Simulation summary

TiRu4Pt [F-43m], on the lattice of TiCo4Pt by r2SCAN+rVV10 → density of states within about 0.2 eV of the Fermi level 1.133 states/eV per atom
Mo2AuC [No. 166], at the lattice parameters of Nb2AuC by r2SCAN+SOC → density of states within about 0.2 eV of the Fermi level 0.670 states/eV per atom, mean Fermi velocity 3.863 10⁵ m/s
TiTaNb2N4 [No. 99] by OFR2 → density of states within about 0.2 eV of the Fermi level 0.444 states/eV per atom
Zr2WSi6 [No. 21] by HSE → density of states within about 0.2 eV of the Fermi level 0.188 states/eV per atom, shear modulus (Hill average) 133.4 GPa, Young's modulus (Hill average) 316.9 GPa, Poisson's ratio (Hill average) 0.187, longitudinal speed of sound in a polycrystal 7.316 km/s, transverse speed of sound in a polycrystal 4.538 km/s
LaCuGa2 [No. 166], at the lattice parameters of LaAuGa2 by GGA-PBEsol → density of states within about 0.2 eV of the Fermi level 0.491 states/eV per atom, mean Fermi velocity 5.000 10⁵ m/s
RhCu2Ga [No. 123], uniaxially strained by +3% along [110] by r²SCAN → density of states within about 0.2 eV of the Fermi level 0.232 states/eV per atom, mean Fermi velocity 6.650 10⁵ m/s, energy relative to the unstrained cell 8.132 meV/atom, uniaxial stress, positive in tension 6.421 GPa
InSn [No. 123], under 4 GPa pressure by optB88-vdW → density of states within about 0.2 eV of the Fermi level 0.516 states/eV per atom, mean Fermi velocity 11.23 10⁵ m/s
MgAgCuIn [No. 216] by LDA → density of states within about 0.2 eV of the Fermi level 0.200 states/eV per atom, mean Fermi velocity 13.82 10⁵ m/s
K6Cd3O [No. 12] by r²SCAN → density of states within about 0.2 eV of the Fermi level 0.515 states/eV per atom
CaAu2Si2 [I4/mmm] by TM → density of states within about 0.2 eV of the Fermi level 0.263 states/eV per atom
Ir7Ga [Fm-3m] by r²SCAN → density of states within about 0.2 eV of the Fermi level 0.841 states/eV per atom
Sc3TiSn2N2 [No. 156] by HSE → density of states within about 0.2 eV of the Fermi level 0.313 states/eV per atom
4H-Ag [No. 194], uniaxially strained by +2.4% along [11-20] by LDA → density of states within about 0.2 eV of the Fermi level 0.268 states/eV per atom, mean Fermi velocity 13.57 10⁵ m/s, energy relative to the unstrained cell 3.027 meV/atom, uniaxial stress, positive in tension 2.417 GPa
NbVW [No. 164], strained +1.8% in shear between [0001] and [1-100] by GGA-PBEsol → density of states within about 0.2 eV of the Fermi level 1.082 states/eV per atom, energy relative to the unstrained cell 0.887 meV/atom, shear stress 1.113 GPa
HfB [No. 62], at the lattice parameters of TiB by GGA-PBEsol → density of states within about 0.2 eV of the Fermi level 0.501 states/eV per atom
HfNb2Mo3 [No. 38], at the lattice parameters of TiNb2Mo3 by r2SCAN+SOC → density of states within about 0.2 eV of the Fermi level 0.844 states/eV per atom